{"formula": "PtTeS", "sg": "P3m1, no. 156", "xc": "r2SCAN+rVV10", "formation energy per atom [eV per atom]": -0.4}
{"formula": "CrLiCs₂S₄", "sg": "Fddd, no. 70", "xc": "r2SCAN+rVV10", "formation energy per atom [eV per atom]": -1.2}